Simulation summary

According to r2SCAN, PdCa2P3 in #69 has a states at the Fermi level of 0.33 per eV per atom. At the r2SCAN level, Pt2LuSi in #62 shows a states at the Fermi level of 0.34 per eV per atom. According to r2SCAN, Pd2CaAs2 in #129 has a states at the Fermi level of 0.40 per eV per atom. According to r2SCAN, Ca8Pd2Pt in Cm has a states at the Fermi level of 0.46 per eV per atom.